Ru(CH3CH)_ads → Ru_ads + CH3CH_ads on ruthenium (0001) / RPBE//rev-vdW-DF2 (remark: this method puts whole depositions too far uphill) / Δ_rE for separately adsorbed species: -0.12 eV
reaction C2H4* → 2 CH2* on Ni-terminated δ-Ni2Si(100) (axes b < a < c) / rev-vdW-DF2 (remark: not checked against measurements) / Δ_rE for separately adsorbed species: 1.03 eV
bare Al(111), etch step XeF2(g) → F (on 1 Al) + XeF (on 1 Al) (XeF2 breaking its Xe-F bond), 1.10 nm² cell / RPBE//r²SCAN+rVV10 (remark: not checked against measurements) / energy of the product relative to the separated reactants: -2.68 eV
the reaction Mo((CH3)3CN)2(N(CH3)2)* → Mo((CH3)3CN)(N(CH3)2)* + (CH3)3CN* on Si-terminated hexagonal MoSi2(10-11) / rev-vdW-DF2 (remark: this method puts whole depositions too far uphill) / Δ_rE for separately adsorbed species: -0.45 eV
bare Co(0001) slab, reaction [C5H14NSi]* + MoO2Cl2 → Cl* + [C5H14NSi]MoO2Cl* at a full inhibitor layer of (dimethylamino)trimethylsilane (bound by SiMe3(NMe2) → SiC5H14N* + ½ H2; 2.0 per nm²), less one molecule per cell,, supercell area of 1.47 nm² / rev-vdW-DF2//r²SCAN+rVV10 (remark: not checked against measurements; other bonds change too) / reaction energy to the adsorbed products, relative to the separated reactants: -2.53 eV
amorphous Al2O3 with 7.2 OH/nm², reaction PH2(tBu) → C4H10P* + H* (by P-H scission, with the H going to the surface's O; PH2(tBu) = (tert-butyl)phosphine), supercell area of 1.11 nm² / optB88-vdW//r²SCAN+rVV10 (remark: not checked against measurements; one patch of a glass that a learned potential made; the slab has a lower form) / reaction energy to the adsorbed products, relative to the separated reactants: 0.10 eV
Rh(C2H4)Cl2(ads) → RhCl2(ads) + C2H4(ads) on mixed-terminated (Al/Rh) RhAl(110) / RPBE//rev-vdW-DF2 (remark: this method puts whole depositions too far uphill) / Δ_rE for separately adsorbed species: -0.37 eV
methylated amorphous SiO2 (a model of SiOCH), with 2.8 Si-CH3 and 1.4 OH per nm², reaction O-H* + CoCp(CO)2 → O-Co(CO)2* + CpH (CoCp(CO)2 = dicarbonyl(cyclopentadienyl)cobalt), 1.45 nm² cell / optB88-vdW//r²SCAN+rVV10 (remark: not checked against measurements; a structure isn't fully relaxed; one patch of a glass that a learned potential made; the slab may have a lower form) / reaction energy to the fully separated products, referenced to the separated reactants: 1.27 eV / desorption energy of the gaseous by-product: 0.83 eV
decomposition of surface-bound BH2Cl to surface-bound BH2 and chlorine adatom on Mo(111) / rev-vdW-DF2 (remark: not checked against measurements) / Δ_rE for separately adsorbed species: -1.14 eV
Si3H8* + Cl* -> SiH3SiH2SiH2* + HCl* step on the Ru/Si-terminated CsCl-type RuSi(110) slab / rev-vdW-DF2 (remark: not checked against measurements; an adsorbate has partly split) / Δ_rE for separately adsorbed species: 0.89 eV
dissociation of adsorbed CH3NH2 into CH3NH* and H* on Al-terminated Al3Ta(110) / r²SCAN+rVV10//rev-vdW-DF2 (remark: not checked against measurements) / Δ_rE for separately adsorbed species: -0.15 eV
amorphous Ta2O5 with 4.7 OH/nm², reaction Mo(NMe2)4 → Mo(NMe2)3* + NMe2* (with one of the surface's OH2 pulled off it and onto the Mo in the product's settled form; Mo(NMe2)4 = tetrakis(dimethylamido)molybdenum), supercell area of 1.27 nm² / r²SCAN+rVV10 (remark: not checked against measurements; one patch of a glass that a learned potential made; the slab has a lower form) / reaction energy from the separated reactants to the adsorbed products, with the surface annealed: -1.51 eV
amorphous HfO2 with 6.7 OH per nm², reaction C6H15OSi* + H* → C6H16OSi at a full inhibitor layer of butyl(dimethylamino)dimethylsilane (bound by SiMe2(nBu)(NMe2) + H* → SiC6H15* + C2H7N; 2.5 per nm²), 1.19 nm² cell / rev-vdW-DF2//r²SCAN+rVV10 (remark: r2SCAN+rVV10 missed its lab check on layers' densities and losses; one patch of a glass that a learned potential made) / reaction energy with products adsorbed: 0.20 eV
bond scission in CH2NH* yielding CH2N* + H* on Si-terminated HfSi(210) (axes chosen so that b < c < a) / rev-vdW-DF2 (remark: not checked against measurements) / Δ_rE for separately adsorbed species: -0.21 eV
dissociation of adsorbed CNH into CN* and H* on Si-terminated CoSi2(111) / r²SCAN+rVV10//rev-vdW-DF2 (remark: not checked against measurements) / Δ_rE for separately adsorbed species: -0.09 eV
the reaction Ti(CH3)Cl3* + H* → TiCl3* + CH4* on Si-terminated C49-TiSi2(021) (axes a < c < b) / rev-vdW-DF2 (remark: this method puts whole depositions too far uphill; the surface itself rearranges) / Δ_rE for separately adsorbed species: -1.47 eV
hybrid organosilica glass (SiCOH) with CH2 substituted for one in four bridging oxygens (simulation cell Si32C16O48H32), reaction Si-C + NH3 → Si-NH2 + H-C of one molecule with one Si-C bond, single typical site: bond length 1.85 Å, Si under attack with 2 O and 2 C neighbors, departing C with 2 H and 2 Si neighbors and angles to the bond of 110°, 110° and 111° / rev-vdW-DF2 on r²SCAN+rVV10 geometries (remark: the same calculation in r2SCAN+rVV10 missed its lab check on reaction energies; the glass is a bond-switching model) / ΔE_rxn (vs. free molecule + empty glass, negative = favourable): 0.40 eV
elementary step cyclo[C(O)CH2CHCHCHCHCHCH]* + O* -> cyclo[C(O)CHCHCHCHCHCHCH]* + OH* on the Cu(111) surface / rev-vdW-DF2 (remark: not checked against measurements) / Δ_rE for separately adsorbed species: -0.39 eV
unpassivated Ir(111) surface, reaction Co(C5H5)(CO)* → Co(C5H5)* + CO* (further dissociation; following CoCp(CO)2 → Co(C5H5)(CO)* + CO*; the grafted Co is bonded to three Ir of the surface), surface supercell of 1.02 nm² / rev-vdW-DF2//r²SCAN+rVV10 (remark: not checked against measurements; a structure isn't fully relaxed; its electronic state is in doubt; other bonds change too; the initial surface has a lower form) / energy of reaction: -0.63 eV
CH3CH(CH2)NC(CH2)NC(CH3)CH3(ads) → CH3CH(CH2)NC(CH2)N(ads) + CH3CCH3(ads) on mixed-terminated (Ni/Si) NiSi(111) / rev-vdW-DF2 (remark: not checked against measurements; the surface itself rearranges) / Δ_rE for separately adsorbed species: -0.35 eV
bare W(110), reaction C6H6N* + NH3 → aniline + NH2* at a full inhibitor layer of aniline (bound by aniline → C6H6N* + ½ H2; 2.0 per nm²), 1.48 nm² cell / rev-vdW-DF2//r²SCAN+rVV10 (remark: r2SCAN+rVV10 missed its lab check on layers' densities and losses; the reference surface relaxed to a lower form) / reaction energy to the adsorbed products, relative to the separated reactants: -0.18 eV / reaction energy to the fully separated products, referenced to the separated reactants: 1.49 eV / desorption energy of the gaseous by-product: 1.67 eV
reaction Ti(N(CH3)2)N* → TiN* + N(CH3)2* on N/Ti-terminated TiN(100) / r²SCAN+rVV10//rev-vdW-DF2 (remark: this method puts whole depositions too far uphill) / Δ_rE for separately adsorbed species: 1.41 eV
Si(100)-(2×1):OH,H (one pair per dimer, OH confined to one side of the dimer row), reaction BuSH → SBu* + H* (by S-H scission, opening one of the surface's Si-Si bonds; BuSH = butanethiol), supercell area of 1.18 nm² / HSE06-D3(BJ)//r²SCAN+rVV10 (remark: not checked against measurements) / reaction energy from the separated reactants to the adsorbed products, with the surface annealed: -0.45 eV
non-crystalline Nb2O5, reaction Nb-O + H2O → Nb-OH + H-O of one molecule with one Nb-O bond, minimum encountered when sampling such bonds / r²SCAN+rVV10 (remark: this method missed its lab check on reaction energies; a learned potential made the glass; the search is unsure in glasses with a metal; the attacked bond doesn't fully break) / ΔE_rxn (vs. free molecule + empty glass, negative = favourable): -1.40 eV